With r2SCAN meta-GGA, we obtain for O vacancy with added F near the amorphous Al2O3/amorphous SiO2 interface (within non-crystalline Al2O3, 0.5 Å from interface no. 2) (remark: one site in one model; the same calculation in HSE06 missed its lab check) a defect level (+1/-1) above E_V of a-Al2O3 of 3.79 eV.